Relaxed structures from a DFT study of N at the Σ5 (210)[001] symmetric tilt grain boundary in fcc Au

They can include metastable forms and reference structures, such as a clean host or a free molecule. Learned potentials proposed many of the starting structures, and made any amorphous part.

A slab (Au116N), relaxed in r2SCAN with the first 14 atoms held:
117
Lattice="8.249 0 0 0 9.2226 0 0 0 39.73" pbc="T T F"
Au 5.315 1.647 18.042
Au 1.077 1.665 17.986
Au 7.352 6.333 17.99
Au 7.306 3.704 18.808
Au 3.163 5.833 18.756
Au 1.633 8.233 18.85
Au 4.664 8.226 18.871
Au 1.645 3.607 19.847
Au 4.696 3.619 19.857
Au 7.263 8.276 19.896
Au 3.159 1.224 19.983
Au 7.235 1.705 20.655
Au 1.012 6.257 20.672
Au 5.258 6.273 20.717
N 1.123 2.854 6.239
Au 1.121 0.743 6.448
Au 3.106 2.699 7.091
Au 7.394 2.706 7.098
Au 1.124 7.322 7.123
Au 1.128 4.61 7.742
Au 5.249 4.306 7.899
Au 3.255 8.962 7.861
Au 7.242 8.958 7.857
Au 5.25 1.569 8.42
Au 3.276 6.217 8.624
Au 7.225 6.215 8.621
Au 1.133 1.701 9.129
Au 5.251 8.084 9.549
Au 3.187 3.584 9.797
Au 7.324 3.581 9.805
Au 1.127 8.163 9.805
Au 3.325 0.802 10.628
Au 7.181 0.8 10.622
Au 1.131 5.443 10.581
Au 5.257 5.441 10.605
Au 3.22 7.263 11.506
Au 7.29 7.269 11.52
Au 5.25 2.679 11.585
Au 1.146 2.697 11.69
Au 3.212 4.533 12.512
Au 7.307 4.539 12.506
Au 1.124 9.125 12.452
Au 5.256 9.09 12.48
Au 3.212 1.74 13.441
Au 7.301 1.756 13.398
Au 5.258 6.345 13.423
Au 1.13 6.351 13.386
Au 3.188 8.16 14.263
Au 7.317 8.162 14.318
Au 1.145 3.622 14.382
Au 5.253 3.607 14.39
Au 1.076 0.826 15.174
Au 5.311 0.818 15.222
Au 7.315 5.427 15.279
Au 3.198 5.487 15.325
Au 7.312 2.661 16.186
Au 3.213 2.757 16.233
Au 1.165 7.263 16.209
Au 5.227 7.272 16.242
Au 3.179 0.039 16.843
Au 7.325 9.058 17.132
Au 1.223 4.532 17.156
Au 5.161 4.569 17.189
Au 1.153 9.15 21.529
Au 7.259 4.436 21.583
Au 5.119 9.132 21.559
Au 3.146 4.65 21.863
Au 1.094 2.653 22.458
Au 5.172 2.651 22.48
Au 7.274 7.257 22.537
Au 3.121 7.365 22.499
Au 3.132 0.881 23.341
Au 7.268 0.817 23.381
Au 1.028 5.434 23.505
Au 5.258 5.438 23.521
Au 1.082 8.214 24.349
Au 5.197 8.21 24.347
Au 3.14 3.572 24.447
Au 7.268 3.562 24.385
Au 1.091 1.742 25.252
Au 5.195 1.744 25.255
Au 3.143 6.355 25.293
Au 7.273 6.36 25.35
Au 7.267 9.145 26.138
Au 3.145 9.134 26.175
Au 1.071 4.509 26.264
Au 5.224 4.508 26.268
Au 7.275 2.674 27.134
Au 1.109 7.281 27.128
Au 5.187 7.283 27.128
Au 3.147 2.682 27.175
Au 1.091 0.862 28.012
Au 5.212 0.86 28.007
Au 3.152 5.385 28.098
Au 7.274 5.38 28.157
Au 7.276 8.183 28.876
Au 3.148 8.194 28.996
Au 1.102 3.601 29.093
Au 5.204 3.599 29.094
Au 1.104 6.343 29.846
Au 5.196 6.344 29.845
Au 3.153 1.811 29.898
Au 7.278 1.829 29.875
Au 1.028 9.106 30.626
Au 5.273 9.11 30.621
Au 7.277 4.475 31.239
Au 1.798 4.404 31.822
Au 4.508 4.408 31.831
Au 3.153 6.902 31.917
Au 0.412 2.144 32.389
Au 5.89 2.143 32.385
Au 0.395 6.676 32.549
Au 5.912 6.677 32.544
Au 3.151 2.143 32.717
Au 7.276 9.028 32.834
Au 1.79 9.01 33.262
Au 4.511 9.01 33.258
